At the WC level, Sr2TeSe (space group P4/mmm) shows a bulk modulus of 40 GPa.
According to r2SCAN+rVV10, Ge5SiC2 (space group P3m1) has a density of states within about 0.4 eV of the Fermi level of 0.109 states/eV per atom.
According to rev-vdW-DF2, a free-standing 2D crystal of iron monoselenide (FeSe) (space group P4/nmm) (2-layer slab) (remark: doubtful) has a cleavage energy of 0.39 J/m².
At the DFT (PBEsol) level, AlBNAs (space group Cm) shows a density of states within about 0.2 eV of the Fermi level of 0.209 states/eV per atom and a mean Fermi velocity of 8.983 10⁵ m/s.
According to revPBE, a (010)-oriented monoclinic zirconium(IV) oxide surface (7.9 Å thick layer) has an ionization potential of 3.65 eV.
Experimentally, bulk GaAs (F-43m) has a band gap of 1.43 eV (bulk). According to LDA (VWN), the (110) facet of gallium monoarsenide (GaAs) (8.0 Å thick layer) has a theoretical band gap of 0.90 eV.
According to r2SCAN+D4, a sheet of AlIn5TeSe3S2 has an ionization potential of 6.03 eV.
According to PBE0@PBE, the (001) facet of strontium diiodide (SrI2) (space group Pnma) (4.3 Å thick layer) has a theoretical band gap of 5.25 eV.
At the SCAN level, ScIn3O6 (space group Pc) shows a theoretical band gap of 2.42 eV.
In experiments on CdS (phase not stated), the ionisation energy is 6.7 eV (single crystal, (110) face, 1x1 surface). At the DFT (PBEsol) level, a (110)-oriented cubic cadmium monosulfide surface (space group F-43m) (4.2 Å thick layer) shows an ionization potential of 6.11 eV.
At the DFT (PBE) level, S incorporated on the Cl sublattice in hydrophilite (calcium dichloride) (12.5% S doping) shows a net spin moment of the cell of 1 μB and a largest spin moment on one atom of 0.856 μB.
Experiment gives WSi2 (I4/mmm) a work function of 4.62 eV. At the DFT-LDA level, a (001)-oriented tetragonal tungsten silicide surface (15.6 Å thick layer) shows a work function of 4.70 eV.
According to r2SCAN meta-GGA, a free-standing 2D crystal of Y4C4IBr3 has a density of states within about 0.4 eV of the Fermi level of 0.233 states/eV per atom.
At the r2SCAN meta-GGA level, Mg2CdZnTeSO2 (space group Pm) shows a mean distance from S to its 4 nearest neighbours of 2.517 Å and a mean distance from Te to its 4 nearest neighbours of 2.673 Å.
According to DFT (PBEsol), a (010)-oriented TiW4 surface (space group Fmmm) (9.0 Å thick layer) has a density of states within about 0.2 eV of the Fermi level of 0.880 states/eV per atom.
According to HSE06 hybrid DFT, TiSi4C5 (space group Cm) has a theoretical band gap of 1.82 eV.